DFT results

Compound, Symmetry, System, Method, Remark, Energy of substitution [eV]
kyanite (Al₂SiO₅), -, "Si-site Ru (site 1 of 2), 1-in-4 replacement", DFT-r2SCAN, -, 8.6
Ce₃AlN, Pm3̄m, "Al-site Pb, 1-in-7 replacement", DFT-r2SCAN, doubtful, -0.9
Mg₂In₉Ga, P4/mmm, "Mg-site Zn, 1-in-4 replacement", MACE-MPA-0 (machine-learned potential), -, 0.5
Ti₅Ge₃, P6₃/mcm, "Ti-site Fe (8-fold site), 1-in-20 replacement", DFT-r2SCAN, -, 1.2
Al₇N₂As₅, Cm, "As-site Se (site 3 of 3), 1-in-10 replacement", DFT-PBEsol, doubtful: it relaxed to a cell whose proportions differ from the given one's by over 8%, -0.5
Zr₃Zn₃N, Fd3̄m, "Zn-site Al (12-fold site), 1-in-12 replacement", PET-OMat-S (machine-learned potential), -, -0.4
KLa₂TaO₆, R3, "K-site Ba, 1-in-4 replacement", DFT (LDA), doubtful: it includes the strain energy of another functional's geometry, -0.7
Hf₃ZrTiSe₁₀, -, "Se-site Cl (site 2 of 10) in a sheet, 1-in-20 replacement", optPBE-vdW, doubtful: it includes the strain energy of another functional's geometry, -0.9
HfCo2Al5, I4/mmm, "Pt substituting for Co, 1 in 8", MACE-MPA-0 (machine-learned potential), -, -0.9
Ga3AlP3As, Pmm2, "O substituting for P (site 3 of 6), 1 in 12", MACE-MPA-0 (machine-learned potential), -, -0.9
tetragonal Cu₂CdGeSe₄, -, "Se-site As, 1-in-16 replacement", MS1, doubtful: it includes the strain energy of another functional's geometry, 0.9
SiTe₂, -, "Si-site Al in a sheet, 1-in-8 replacement", DFT-r2SCAN, -, -0.4
Li₂InAlSe₄, I4̄2m, "In-site Pb, 1-in-4 replacement", DFT-r2SCAN, -, 1.3
CdO, Fm-3m, "Ge substituting for Cd, 1 in 16", DFT-HSE06, -, 0.2
Zr₂GaN, P6₃/mmc, "Zr-site Hf, 1-in-16 replacement", DFT-HSE06, -, 0.2
SrWO₄, C2/c, "Sr-site Ag, 1-in-4 replacement", DFT-r2SCAN, -, 8.9
La2Sn2O7, Fd-3m, "Na substituting for Sn, 1 in 8", r2SCAN+D3(BJ)-ATM, doubtful: it includes the strain energy of another functional's geometry, 7.6
Lu₃ScO₆, R3̄, "Sc-site La (site 1 of 2), 1-in-4 replacement", MACE-MPA-0 (machine-learned potential), -, 2.3
Ge₂N₂O, Cm, "Ge-site Zn, 1-in-12 replacement", PET-OMat-S (machine-learned potential), -, 4.0
tetragonal VIr, -, "Ir-site Sn, 1-in-16 replacement", DFT-PBEsol, -, 0.8
Ti₂IrSi₂, C2/m, "Ir-site Ru, 1-in-6 replacement", DFT-r2SCAN, -, 0.5
In3GaP3As, Amm2, "Ti substituting for Ga, 1 in 4", DFT-HSE06, doubtful: it includes the strain energy of another functional's geometry, -0.1
Sc₃In₂GaN₆, Pm, "Sc-site Zr (site 3 of 3), 1-in-12 replacement", DFT-r2SCAN, doubtful, 0.8
LaPt₄Ag, F4̄3m, "Ag-site Cd, 1-in-4 replacement", BLYP, -, -0.6
L12 TiPd₃, -, "Pd-site Zn, 1-in-24 replacement", DFT-PBEsol, -, 1.0
Hf₃ZrO, R3̄m, "Zr-site Ti, 1-in-7 replacement", DFT-PBEsol, -, 0.2
Sc₄BBr₃Cl₂, P1̄, "Br-site Se (site 1 of 2), 1-in-9 replacement", r2SCAN+SOC, doubtful: it includes the strain energy of another functional's geometry, 0.1
Hf₄NiAl, I422, "Al-site Zn, 1-in-4 replacement", PET-OMat-S (machine-learned potential), -, 0.4
Ga3AlSb4, Pm, "In substituting for Al, 1 in 4", DFT-HSE06, -, 0.2
Nb₅Se₄, I4/m, "Se-site Br, 1-in-12 replacement", DFT-HSE06, -, 1.8
Mg₂Sc₃Pt₃, P6₃/mcm, "Pt-site Co, 1-in-12 replacement", DFT-r2SCAN, -, 2.9
VSiSb, P4/nmm, "vanadium-site Nb, 1-in-8 replacement", DFT-r2SCAN, -, -0.3